With r2SCAN on HSE06 geometries, we obtain for the Sc–Ta complex (Sc_Hf–Ta_Hf) in HfO2 [Pca2_1] (charge +1, spin 1/2, about C1 symmetry, nucleus: O with 2 Hf at 2.02 to 2.12 Å and 1 Sc at 2.14 Å, 2.67 Å from the atom with the most spin) (remark: the electron may be partly the host's own) a Voronoi spin population of the atom of 0.070 electrons.